Simulation summary

| Formula | System | Method | Remark | Result |
|---|---|---|---|---|
| bilayer Cr3Se4 | - | r²SCAN+rVV10 | this method failed a lab check: work of separation | separation work 0.372 J m-2 |
| Fm-3m ThO2(111) on R-3m SrUO4(01-12) | - | r²SCAN+rVV10 with HSE06 band edges | - | VBO (ThO$_{2}$ − SrUO$_{4}$) -0.07 eV; CBO (ThO$_{2}$ − SrUO$_{4}$) 2.60 eV |
| P4/mbm YB4(110) on P63mc AlN(10-10) | - | r²SCAN+rVV10 with HSE06 band edges | this method failed a lab check: a barrier's change between two metals on one substrate | E$_{c}$ − E$_{F}$ at the interface 2.71 eV; E$_{F}$ − E$_{v}$ at the interface 2.93 eV |
| monoclinic HfTe$_{3}$(001)/monoclinic Pt$_{6}$Si$_{5}$(001) stack | - | r²SCAN+rVV10 | - | interface separation energy 1.05 J m-2; shortest interatomic distance across the interface 2.68 Å; work function of HfTe$_{3}$ minus that of Pt$_{6}$Si$_{5}$ -0.25 eV |
| ZnTe(001) contacted by PdTe$_{2}$ | - | r²SCAN with HSE06 band edges | this method failed its lab check | E$_{c}$ − E$_{F}$ at the interface 1.75 eV; E$_{F}$ − E$_{v}$ at the interface 0.21 eV |
| CdTe(110) contacted by ZrB$_{2}$ | - | r²SCAN with HSE06 band edges | this method failed a lab check: a barrier's change between two contacts on one III–V crystal; this method failed a lab check: a barrier's change between two nitrides or other such compounds on Si or Ge | E$_{c}$ − E$_{F}$ at the interface -0.21 eV; E$_{F}$ − E$_{v}$ at the interface 1.45 eV |
| a-Al$_{0.6}$P$_{0.4}$O$_{1.16}$N$_{0.5}$/GaN gate stack | - | r²SCAN with hybrid band edges | a learned potential made the glass | VBO (GaN − Al$_{0.6}$P$_{0.4}$O$_{1.16}$N$_{0.5}$) 0.273 eV |
| crystalline Hf$_{3}$MoC$_{4}$/a-HfO$_{2}$, with 7 O/nm² at the interface | - | r2SCAN meta-GGA | a learned potential made the glass; this method failed its lab check | metal gate effective work function 3.775 eV |
| 1L MoSSe (S side down)/Ca$_{2}$N interface | - | r²SCAN+rVV10 | - | rigid work of separation 1.870 J m-2; interlayer distance 2.506 Å; work function Φ of the contact 3.571 eV; change in E$_{vac}$ after adding the 2D layer 0.635 eV |
| Pm-3n V3Sb(100) on P42/mnm SnO2(100) | - | r²SCAN+rVV10 | - | shortest interatomic distance across the interface 1.79 Å; interfacial dipole -2.47 eV |
| I-4 Zr3Te(110) on P4/nmm SnO(001) | - | r²SCAN+rVV10 with HSE06 band edges | this method failed a lab check: a barrier's change between two metals on one substrate | E$_{c}$ − E$_{F}$ at the interface 0.11 eV; E$_{F}$ − E$_{v}$ at the interface 0.13 eV |
| cubic ZrRh$_{3}$(110)/cubic BeTe(110) stack | - | r²SCAN+rVV10 | this method failed a lab check: work of separation | interface separation energy 2.56 J m-2 |
| 1L-arsenene/1L-MoS$_{2}$ | - | r²SCAN+rVV10 with HSE06 band edges | - | CBO (arsenene − MoS$_{2}$) 0.565 eV |
| indium replacing silicon at the interface of C54 TiSi$_{2}$(010) on Si(001) | 1.35×10¹⁴ cm⁻² | HSE06 hybrid DFT | an idealized interface; the same calculation in r2SCAN failed its lab check | Schottky barrier height for electrons 0.41 eV; p-type Schottky barrier height 0.74 eV |
| junction between GaAs$_{1-x}$P$_{x}$ (x = 0.8125) and AlAs$_{1-x}$P$_{x}$ (x = 0.875), pseudomorphic on GaP(110) | - | HSE06+SOC | - | CBO (AlAs$_{0.125}$P$_{0.875}$ − GaAs$_{0.1875}$P$_{0.8125}$) -0.593 eV; VBO (GaAs$_{0.1875}$P$_{0.8125}$ − AlAs$_{0.125}$P$_{0.875}$) 0.618 eV; calculated band gap E$_{g}$ of GaAs$_{0.1875}$P$_{0.8125}$ 2.025 eV; calculated band gap E$_{g}$ of AlAs$_{0.125}$P$_{0.875}$ 2.050 eV |
| Ti(0001) on Sn-ended SrSnO3(010) (orthorhombic perovskite structure) | - | r²SCAN+rVV10 | the interface didn't stay intact; this method failed its lab check | work of interfacial separation per unit area 5.20 J m-2; work of adhesion W$_{ad}$ (at most 2γ_metal) 4.81 J m-2; contact angle θ 0 degrees |
| 1L-phosphorene/1L-Mo$_{x}$W$_{1-x}$S$_{2}$ (x = 0.75) | - | r²SCAN+rVV10 with HSE06 band edges | - | CBO (phosphorene − Mo$_{0.75}$W$_{0.25}$S$_{2}$) 0.230 eV |
| amorphous La0.8Al0.2O1.5 on GaN | - | dielectric-dependent PBE0 | a learned potential made the glass | calculated gate dielectric bandgap 5.488 eV |
| Sr5Si3 on Si(110), with segregated Se | - | r²SCAN with HSE06 band edges | this method failed its lab check | E$_{c}$ − E$_{F}$ at the interface 0.57 eV; E$_{F}$ − E$_{v}$ at the interface 0.55 eV |
| Pm-3m CuAu3(100) on I4/mmm Cs2HgO2(001) | - | r²SCAN+rVV10 with HSE06 band edges | this method failed a lab check: a barrier's change between two metals on one substrate | E$_{c}$ − E$_{F}$ at the interface 2.64 eV; E$_{F}$ − E$_{v}$ at the interface 0.77 eV |
| Si(111) contacted by Mg$_{5}$Ga$_{2}$ | - | r2SCAN meta-GGA | - | interface energy E$_{int}$ 0.54 J m-2 |
| a-Nb$_{0.6}$Hf$_{0.4}$O$_{2.3}$/InGaAs$_{2}$ gate stack | - | r²SCAN with hybrid band edges | a learned potential made the glass; this method failed its lab check | CBO (Nb$_{0.6}$Hf$_{0.4}$O$_{2.3}$ − InGaAs$_{2}$) 1.423 eV; VBO (InGaAs$_{2}$ − Nb$_{0.6}$Hf$_{0.4}$O$_{2.3}$) 3.266 eV |
| orthorhombic ScAlN$_{2}$(100)/cubic Au(111) stack | - | r²SCAN+rVV10 | carriers leaked into the film; an idealized interface; this method failed its lab check | relaxed-ion inverse interface capacitance -0.2 m²/F; relaxed-ion interfacial contribution to the equivalent oxide thickness -0.1 Å |
| cubic CdS(110)/tetragonal HgCdTe$_{2}$(100) [zincblende (110)] stack | - | r²SCAN+rVV10 | - | interface separation energy 0.28 J m-2; shortest interatomic distance across the interface 2.54 Å; interfacial dipole 0.55 eV |
| 1L-phosphorene/1L-PdSe$_{2}$ | - | r²SCAN+rVV10 with HSE06 band edges | - | CBO (phosphorene − PdSe$_{2}$) -0.165 eV |
| junction between In$_{0.6875}$Ga$_{0.3125}$As$_{0.125}$Sb$_{0.875}$ and InAs$_{1-x}$Sb$_{x}$ (x = 0.5625), pseudomorphic on In$_{0.375}$Al$_{0.625}$Sb(001) | - | HSE06+SOC | a layer has next to no gap | CBO (InAs$_{0.4375}$Sb$_{0.5625}$ − In$_{0.6875}$Ga$_{0.3125}$As$_{0.125}$Sb$_{0.875}$) -0.243 eV; VBO (In$_{0.6875}$Ga$_{0.3125}$As$_{0.125}$Sb$_{0.875}$ − InAs$_{0.4375}$Sb$_{0.5625}$) 0.162 eV; calculated band gap E$_{g}$ of In$_{0.6875}$Ga$_{0.3125}$As$_{0.125}$Sb$_{0.875}$ 0.099 eV; calculated band gap E$_{g}$ of InAs$_{0.4375}$Sb$_{0.5625}$ 0.018 eV |
| Si(100) contacted by HfSi$_{2}$, with Au segregated at the interface | - | r2SCAN meta-GGA | - | interface energy E$_{int}$ 1.01 J m-2 |
| Ru(0001) on MgAl2O4(001) (spinel structure) | - | r²SCAN+rVV10 | this method failed a lab check: a work of adhesion's change between two substrates | work of interfacial separation per unit area 0.94 J m-2; work of adhesion W$_{ad}$ (at most 2γ_metal) 0.94 J m-2; contact angle θ 135 degrees |
| P42/n Zr3Si(110) on P63/mmc Cd(0001) | - | r²SCAN+rVV10 | - | interface separation energy 2.39 J m-2; shortest interatomic distance across the interface 2.88 Å; work function of Zr$_{3}$Si minus that of Cd -0.07 eV |
| SiGe(100) contacted by RhSn$_{2}$ | - | r²SCAN with HSE06 band edges | this method failed its lab check | E$_{c}$ − E$_{F}$ at the interface 0.83 eV; E$_{F}$ − E$_{v}$ at the interface 0.21 eV |
| hexagonal LaCu$_{2}$(0001)/trigonal Ge$_{2}$Sb$_{2}$Te$_{5}$(0001) stack | - | r²SCAN+rVV10 | this method failed a lab check: work of separation | interface separation energy 1.62 J m-2 |
| junction between BaHf$_{x}$Ge$_{1-x}$O$_{3}$ (x = 0.25) and SrZr$_{x}$Ge$_{1-x}$O$_{3}$ (x = 0.25), pseudomorphic on BaHf$_{0.25}$Ge$_{0.75}$O$_{3}$(001) | - | a dielectric-dependent hybrid+SOC | - | VBO (BaHf$_{0.25}$Ge$_{0.75}$O$_{3}$ − SrZr$_{0.25}$Ge$_{0.75}$O$_{3}$) 0.055 eV; calculated band gap E$_{g}$ of BaHf$_{0.25}$Ge$_{0.75}$O$_{3}$ 3.598 eV; calculated band gap E$_{g}$ of SrZr$_{0.25}$Ge$_{0.75}$O$_{3}$ 4.473 eV |